Ca₃VN₃ (Cmcm, orthorhombic) (ion: Cu, by: interstitial, directions: 1) was studied in a learned potential (on structures that it relaxed and DFT didn't), where its MLIP migration barrier of interstitial Cu along the lowest-energy path equals 0.55 eV.